DFT results

CaTi₃O₆ (Ia-3) was studied in r²SCAN, where its density equals 4.06 g/cm³, its energy above competing phases equals 100 meV/atom and its cohesive energy equals 6.52 eV/atom. Within r²SCAN, Gd₂RuO₅ (C2/m) is found to have a density of 7.52 g/cm³, an energy above competing phases of 28 meV/atom and a cohesive energy of 6.37 eV/atom.